DFT results

- NbNi4Li3O8 in C2/m, #12, spins alternating (110) planes: PBE calculated Eg^dir 0.530 eV